Computed values

formula; space group; system; method; remark; result
BaPb26Se27; Fm-3m; (100) surface; r²SCAN; -; E_surf 0.22 J m-2
La₃ZnInS₇; P6₃; -; HSE06; -; "calculated smallest direct gap 3.50 eV; calculated electronic band gap Eg with SOC included 3.30 eV"
MgS; P4mm; -; HSE06; -; calculated band gap 1.20 eV
Sr₂MnSi₂O₇ melilite; -; -; r2SCAN+U; -; "D_calc 3.87 g/cm³; E_compound − E_competing phases -16 meV atom⁻¹"
FePdAl₂; P4/mmm; -; a learned potential, on a structure that the potential relaxed and DFT didn't; -; "equilibrium volume V0 from ML force field relaxation only (no DFT relaxation) 12.80 A^3/atom; MLIP formation energy (MLIP-relaxed structure, no DFT relaxation) -0.591 eV atom⁻¹; MLIP energy above competing phases (MLIP-relaxed structure, no DFT relaxation) 41 meV atom⁻¹"
ordered AgGaTe₁.₅S₀.₅; C2; -; r2SCAN+rVV10; -; formation enthalpy -0.36 eV atom⁻¹
Li₄Ba₂CaSi₂N₆; C2/m; -; r²SCAN; -; calculated band gap 2.27 eV
Nb4WCN4; Amm2; -; r²SCAN; -; formation enthalpy -1.08 eV atom⁻¹
TlYS₂(0001) surface; R3̄m; -; HSE06, with the vacuum from r2SCAN+rVV10; -; IP (HSE06, most stable facet) 4.15 eV
Pd6Cu2AsS; P2; -; HSE06; -; atomic volume 14.8 A^3/atom
La2Au2In; P4/mbm; (111) surface; r2SCAN+rVV10; -; E_surf 1.16 J m-2
AlSi₂C₂N; P3m1; B replacing C; the study of a defect (r2SCAN, against HSE06's band edges); -; mid-gap defect formation energy in the most favourable chemical-potential limit 1.75 eV
ordered AcAs₀.₂P₀.₈; P6₃/mmc; -; HSE06; -; calculated band gap 0.51 eV
YB₃O₆(110) surface; P1̄; -; r2SCAN+rVV10; -; E_surf 0.64 J m-2
Ruddlesden-Popper Ba₂ZrO₄; I4/mmm; -; r²SCAN; -; "D_calc 6.02 g/cm³; E_compound − E_competing phases -9 meV atom⁻¹; crystal binding energy relative to isolated atoms 6.40 eV atom⁻¹"
Fe₇Rh₂Al; P4/mmm; -; r²SCAN; -; "maximum on-site magnetic moment 3.16 μ_B; magnetic polarization J 1.91 T; absolute value of the spin polarization at EF 51 %; energy gain of the FM state over the most stable alternative spin configuration 15 meV per magnetic atom"
FeRu₂Bi; Fm3̄m; -; r²SCAN; -; formation enthalpy 0.30 eV atom⁻¹
Ba8Co5Ge7O28; P1; -; r2SCAN+U; the crystal is unstable; ΔE for O₂ release -3.27 eV per molecule
WPt4; I4/m; (121) surface; r²SCAN; -; vacuum work function 5.37 eV
LaAg₇Zn₅; Imm2; -; r²SCAN; -; net magnetization 0.00 Bohr magnetons per atom
Tl₃VO₄; I4̄3m; -; LDA; -; net magnetization 0.00 Bohr magnetons per atom
MgGaS2Cl; P-3m1; -; r²SCAN; -; formation enthalpy -1.40 eV atom⁻¹
Zn₂InTaO₆; R3; -; HSE06; -; "calculated smallest direct gap 4.71 eV; calculated electronic band gap Eg with SOC included 4.64 eV; D_calc 7.61 g/cm³; E_compound − E_competing phases 55 meV atom⁻¹"
Sr₂TaVO₆; I4/m; -; r2SCAN+U; -; "shear modulus of elasticity 97 GPa; Young's modulus 246 GPa"
SiPCl; R3m; -; r2SCAN+rVV10; -; formation enthalpy -0.71 eV atom⁻¹
CeY11Co35GaB24; Amm2; -; r²SCAN; the magnetic order is undecided; "maximum on-site magnetic moment 0.79 μ_B; magnetic polarization J 0.01 T; absolute value of the spin polarization at EF 4 %"
Hf₃BN₂; Immm; -; r²SCAN; -; B0 241 GPa
GaAl2Se3; P-3; -; r2SCAN+D4; -; B0 28 GPa
Sr₁₅Ti₁₆N₃₂; P4mm; -; r²SCAN; -; "D_calc 4.52 g/cm³; E_compound − E_competing phases 59 meV atom⁻¹; crystal binding energy relative to isolated atoms 5.58 eV atom⁻¹; DOS at EF 0.27 per eV per atom"
VO₂F·H₂O; Pc; -; r2SCAN+rVV10; -; "shear modulus of elasticity 25.1 GPa; Young's modulus 63.1 GPa"
In₃N; Imm2; -; LDA; -; formation enthalpy 0.12 eV atom⁻¹
HfH₂S(021) surface; Pmmn; -; r²SCAN; -; E_surf 0.78 J m-2